Computed values

[r²SCAN] amorphous In-Ga-Zn oxide (In:Ga:Zn = 1:1:4), Zn atom (neighbours O at 1.93, 1.93 and 2.03 Å; H at 1.66 Å; nearest metal Zn at 2.92 Å; 1.66 Å from the defect) at an O vacancy holding two H (charge 0; as two H on metals; the missing O was bonded to 4 Zn; nearest metals Zn at 1.9 Å, Zn at 2.0 Å, Zn at 2.1 Å, Zn at 2.1 Å and Zn at 3.7 Å) (remark: not checked against measurements; a learned potential made the glass; includes a lasting rearrangement of the glass; with the core hole its sign may differ): initial-state chemical shift of the Zn 1s binding energy from its mean in the defect-free film = 0.29 eV, Zn 1s binding energy shift in the initial-state approximation, relative to the same atom without the defect = 0.30 eV
[r²SCAN] amorphous InGaZnO4 (cooled at 3 K/ps), In atom (neighbours O at 1.98, 2.05, 2.06, 2.25 and 2.32 Å; nearest metal Zn at 2.91 Å), defect-free, quenched sample 3 (remark: not checked against measurements; a learned potential made the glass): initial-state chemical shift of the In 1s binding energy from its mean in the defect-free film = -0.35 eV
[r²SCAN] amorphous oxide of Ga and Zn in the atomic ratio 5:1, O atom (bonded to 3 Ga; 4.00 Å from the defect) at interstitial H (charge -1; as H on metal; nearest metals Ga at 1.6 Å, Ga at 2.4 Å, Ga at 2.9 Å, Ga at 3.0 Å and Zn at 3.1 Å) (remark: such values missed their lab check; a learned potential made the glass; usually not the lowest form at this charge; the sign means little, as η is near 1): ¹⁷O C_Q = -4.92 MHz, EFG tensor asymmetry = 0.95
[LDA] polar orthorhombic (Pca21) HfO2 with Be on 9.38% of the cation sites and compensating vacancies on 4.69% of the O sites, stress-free, one quasi-random Hf29Be3O61 cell (remark: not checked against measurements; the polar phase is strongly distorted; a more distorted form of the stress-free polar phase is lower): mean optical dielectric constant = 4.91
[B2GP-PLYP-D3(BJ)//ωB97X-D3(BJ)] the gas-phase dissociative electron attachment e⁻ + Ga(SH) → Ga + SH⁻ (remark: not checked against measurements): 0 K thermochemical threshold energy = 1.38 eV
[harmonic transition-state theory on r2SCAN+rVV10//rev-vdW-DF2] reaction Al(C2H5)2(MeCp)* → Al(C2H5)2* + (MeCp)* on Al/Sc-terminated Al3Sc(111) (remark: the same calculation in rev-vdW-DF2 missed its lab check on barriers): log10(k1/s⁻¹), forward step, T = 200 °C = 10.9, log10(k1/s⁻¹), forward step, T = 300 °C = 11.3, log10(k1/s⁻¹), forward step, T = 400 °C = 11.5, log10 of the site-normalized backward rate constant in s⁻¹ at unit coverages, 300 °C = 2.7, log10 of the reactive sticking coefficient at 300 °C = 0.0
[harmonic transition-state theory on r2SCAN+rVV10//rev-vdW-DF2] Ru(C2H5)(CO)* → Ru(CO)* + C2H5* on Ru(10-11) (remark: the same calculation in rev-vdW-DF2 missed its lab check on barriers): log10(k1/s⁻¹), forward step, T = 200 °C = 10.6, log10(k1/s⁻¹), forward step, T = 300 °C = 11.0, log10(k1/s⁻¹), forward step, T = 400 °C = 11.2, log10 of the site-normalized backward rate constant in s⁻¹ at unit coverages, 300 °C = 9.2
[RPBE] Cu_4 on tetragonal W2N (β-Mo2N type), clean (001) surface, most stable configuration found, no reaction with the surface (remark: the same calculation in r2SCAN+rVV10 missed its lab check; the surface is metastable, as it has a lower form): energy gain per atom on clustering of isolated adatoms (positive if clustering is favourable) = 0.02 eV, energy to remove one atom from the cluster as an isolated adatom = 0.16 eV, energy per atom above the bulk-metal reference = 0.11 eV, energy released per atom on forming the adsorbed cluster from free gas-phase atoms (positive if exothermic) = 2.92 eV, energy to split into supported clusters of 2 and 2 atoms = 1.24 eV
[ωB97M-V//r2SCAN+rVV10] a-Al2O3 with 7.2 F/nm², reaction Al(PMe3)* + PMe3(g) → Al(PMe3)2* at a top Al atom (originally bonded to 2 O and 2 F), surface area of 1.11 nm² per cell (remark: not checked against measurements; a state may be metastable; crowded by its periodic images; one patch of a glass that a learned potential made; the surface is metastable, as it has a lower form): ΔE_rxn for the ligand-uptake step = -0.26 eV
[B2GP-PLYP-D3(BJ)//ωB97X-D3(BJ)] the gas-phase dissociative electron attachment e⁻ + Rh(CO)(NO) → Rh(CO) + NO⁻ (remark: not checked against measurements): 0 K thermochemical threshold energy = 2.72 eV
[rev-vdW-DF2] RhCl(PF3)2 on the (111) surface of rhodium precovered with 12.7 hydrogen atoms per nm², in-plane cell area 1.57 nm² (remark: this method missed its lab check on clean surfaces): E_ads (negative if bound) = -2.94 eV
[r²SCAN] Mo2C [Pbcn, #60], W_i migration, a < c < b (remark: not checked against measurements; a lower path may be missing): migration barrier within the (001) plane = 1.00 eV, migration barrier in all three dimensions = 1.13 eV, dissolution energy of W at the rate-limiting saddle point (reference: bulk tungsten) = 7.04 eV, migration barrier for purely interstitial diffusion, without occupying a host lattice site = 0.83 eV
[PBE0-D3(BJ)/SMD//B3LYP-D4] breaking of the Si-O bond in a cluster model of SiO2, Si(OH)3-OSiH3, on reaction with OH⁻ in the aqueous phase, 3 extra explicit H2O, [etchant] = 1 M, associative pathway (remark: this method missed its lab check): Gibbs free energy of association of the separated reactants into the reactant complex at 25 °C = -21.3 kJ/mol, activation free energy ΔG‡ from the isolated reactants to TS1 at 25 °C (H transfer with formation of the Si-O bond) = 42.7 kJ/mol, ΔG of the adduct intermediate with respect to the separate reactants at 25 °C = 12.9 kJ/mol, Gibbs energy at 25 °C of the second transition state, where the silicon–oxygen bond breaks, referenced to infinitely separated reactants = 32.5 kJ/mol, free energy of the product complex with respect to the isolated reactants at 25 °C = -19.1 kJ/mol
[RPBE] HfO2 [P2_1/c, #14], baddeleyite, a < b < c, β = 100°, uniaxial tensile stress along [10-1]: σ_true (tension, ε = 1%) = 1.78 GPa, σ_true (tension, ε = 2.5%) = 4.41 GPa, σ_true (tension, ε = 3.8%) = 6.50 GPa, σ_true (tension, ε = 4.4%) = 7.48 GPa, σ_true (tension, ε = 5%) = 8.49 GPa, σ_true (tension, ε = 5.6%) = 8.95 GPa
[r²SCAN] fcc Cu Σ13 (320)[001] symmetric tilt GB with Al at the boundary, substitutional at Cu site, 1.45 solute atoms/nm²: minimum Al–Cu separation = 2.67 angstrom, QTAIM (Bader) atomic charge of the Al solute = 1.34 e, extra boundary-normal displacement of the grains compared with the clean boundary (positive = expansion) = 0.03 angstrom
[HSE06-D3(BJ)//r2SCAN+rVV10] hydroxylated monoclinic ZrO2(-111), with 4.5 bridging OH per nm², reaction [C6H6N]* + MoCl5 → Cl* + [C6H6N]MoCl4* at a full inhibitor layer of aniline (bound by aniline + OH* → C6H6N* + H2O; 2.3 per nm²), 1.33 nm² cell (remark: not checked against measurements; from a constrained structure, not a true saddle): ΔETS (vs. separated reactants) = -2.09 eV, reaction barrier from the adsorbed state = 0.59 eV
[scalar-relativistic MP2] two-atom system of uncharged Te and Os in free space, lowest state found, E(AB) − E(A) − E(B) (remark: not checked against measurements; lacks spin-orbit coupling, which matters here): two-body interaction energy at 1.2 Å separation = 128.7 eV, two-body interaction energy at 1.3 Å separation = 83.05 eV, two-body interaction energy at 1.4 Å separation = 52.05 eV, two-body interaction energy at 1.5 Å separation = 31.66 eV, two-body interaction energy at 1.6 Å separation = 18.38 eV, two-body interaction energy at 1.8 Å separation = 4.336 eV
[PBEsol] polar orthorhombic (Pca21) HfO2 with Ca on 3.12% of the cation sites and compensating vacancies on 1.56% of the O sites, (111) film at -3% biaxial strain, one quasi-random Hf31CaO63 cell, lowest unconstrained path found for polarization reversal in 32 formula units (remark: not checked against measurements; the path passes a structure below both polar states): ferroelectric switching barrier = 22.4 meV per formula unit
[ωB97X-D3(BJ)] the transition state of the gas-phase abstraction AlF3 + SiCl3 → AlF2 + SiCl3F, doublet path: breaking Al–F bond length = 1.96 angstrom, Al–F Mayer BO (bond being broken) = 0.40, forming Si–F bond length = 1.70 angstrom, Mayer bond order of the developing silicon–fluorine bond = 0.79
[rev-vdW-DF2//r2SCAN+rVV10] a-SiO2 with 4.1 F/nm², ligand transfer F* + HCl → Cl* + HF, which hands Cl to a top Si atom (originally bonded to 3 O and 1 F), surface area of 1.45 nm² per cell (remark: r2SCAN+rVV10 missed its lab check on barriers; one patch of a glass that a learned potential made): energy barrier from the adsorbed state = 1.80 eV, apparent activation barrier relative to the separated reactants = 1.55 eV, activation energy of the reverse reaction, measured from the adsorbed products = 1.27 eV, Ea,overall (largest rise from any state to a later one, incl. desorption) = 1.80 eV
[transition-state theory on r2SCAN+rVV10] β-Si3N4(0001) substrate with reactive-site densities of 6.0 NH2/nm² and 6.0 NH/nm², reaction N-H* + Si2H6 → N-SiH3* + SiH4 (first ligand exchange), A = 1.50 nm² per surface cell (remark: this method missed its lab check on barriers): lg(k/s⁻¹), adsorbed state → TS, at 300 °C = 1.4, lg(k/s⁻¹), adsorbed state → TS, at 400 °C = 3.0
[LDA] Ca-Ti codoped zincblende GaN with 16.7% and 16.7% of the cations replaced, respectively, no applied stress, one SQS realization with cell contents Ga32Ca8Ti8N48 (remark: not checked against measurements): energy relative to the wurtzite phase = 39.7 meV per formula unit
[r2SCAN+rVV10] interstitial atom of Se sitting inside the free-standing Janus 2H-WSSe monolayer (remark: the same atoms are lower as another defect; such values missed their lab check): (+1/+2) defect level above the top of the valence band = -0.24 eV, (+1/+2) defect level below the bottom of the conduction band = 2.09 eV, (+2/+1) charge transition level relative to the vacuum level = -5.91 eV, (0/+1) defect level above the top of the valence band = 0.29 eV, (0/+1) defect level below the bottom of the conduction band = 1.56 eV, (+1/0) charge transition level relative to the vacuum level = -5.38 eV
[PBEsol] La–Ge co-doped polar o-phase ZrO2 (Pca2_1) with La on 12.5% and Ge on 6.25% of cation sites, compensated by vacancies on 3.12% of O sites, fully relaxed, one Zr26La4Ge2O62 special quasirandom structure (SQS), single-domain, x_1 along the long axis and x_3 along P, with P referenced to fluorite (remark: not checked against measurements; the polar phase is strongly distorted; a more distorted form of the stress-free polar phase is lower): d33 = -1.3 pm/V, d31 = -4.1 pm/V, d32 = -1.1 pm/V, d15 = -0.6 pm/V, d24 = 19.1 pm/V, thin-film piezoelectric coefficient d33,f along c, substrate-clamped = -2.58 pm/V
[LAK on r2SCAN geometries] amorphous phase of In-Ga-Zn-O with 1:2:1 cation stoichiometry, O atom (bonded to 2 In, 1 Ga and 1 Zn; to 1 In, 1 Ga and 1 Zn without the defect; 3.11 Å from the defect) at interstitial H (charge -1; as a hydroxyl; nearest metals Zn at 2.3 Å, Ga at 2.4 Å, Zn at 2.9 Å, In at 2.9 Å and Ga at 3.0 Å) (remark: such values missed their lab check; a learned potential made the glass; metals trap two of the electrons, and in HSE06 such forms are almost never as stable as charge +1; includes a lasting rearrangement of the glass): ¹⁷O C_Q = 3.59 MHz
[harmonic transition-state theory on optB88-vdW//rev-vdW-DF2] reaction dmap* → CH3N(CH3)CH2C(CH3)O* + H* on Ni(111), dmap: 1-dimethylamino-2-propoxide (remark: the same calculation in rev-vdW-DF2 missed its lab check on barriers): log10(k1/s⁻¹), forward step, T = 200 °C = 4.6, log10(k1/s⁻¹), forward step, T = 300 °C = 6.1, log10(k1/s⁻¹), forward step, T = 400 °C = 7.2, log10 of the site-normalized backward rate constant in s⁻¹ at unit coverages, 300 °C = 7.0
[PBE0-D3(BJ) on r2SCAN+rVV10 geometries] amorphous SiBCN with 8 at.% H (Si28B24N54C8H10 model), reaction B-N + H2 → B-H + H-N of one molecule with one B-N bond, at one 1.44 Å bond picked for a low product, with the attacked B bonded to 2 N and 1 C, and the leaving N to 1 H and 2 B at angles of 104° and 114° to the bond (remark: the glass is a bond-switching model; this glass's gap and easiest reactions may be those of defects; a higher saddle may lie on the way): calculated supercell bandgap at the Γ point in the transition state = 4.11 eV
[PW6B95-D3(BJ)//ωB97X-D3(BJ)] gas-phase silylation reaction Ti(N(CH3)2)4 + Si2H6 → Ti(N(CH3)2)3(SiH3) + SiH3N(CH3)2 (remark: not checked against measurements): enthalpy of reaction at 298 K = 27.6 kJ/mol
[PBEsol on r2SCAN geometries] HfN [Fm-3m, #225], zinc diffusion via vacancies, substitutional on the N site, paired with V_N (remark: not checked against measurements): impurity–vacancy binding energy (positive if attractive) = 0.24 eV
[ωB97M-V//ωB97X-D3(BJ)] dissociative electron attachment to gas-phase S2F2 yielding SF⁻ + SF, parent molecule: disulfur difluoride (remark: not checked against measurements): 0 K thermochemical threshold energy = 1.08 eV
[r2SCAN+rVV10] dimethylaluminum chloride on clean Nb(110), adsorbed as the whole molecule, 0.81 per square nanometre (remark: at best metastable, as a reacted form is lower in r2SCAN+rVV10): largest Δr(C–H) upon adsorption = 0.035 angstrom
[harmonic transition-state theory on RPBE//rev-vdW-DF2] reaction C2* → 2 C* on Mo/N-terminated β-Mo2N(001) (remark: the saddle has no imaginary mode on a rigid slab; a lower path, on which other bonds change too, may exist): log10(k1/s⁻¹), forward step, T = 200 °C = -6.4, log10(k1/s⁻¹), forward step, T = 300 °C = -3.0, log10(k1/s⁻¹), forward step, T = 400 °C = -0.6, log10 of the site-normalized backward rate constant in s⁻¹ at unit coverages, 300 °C = -15.6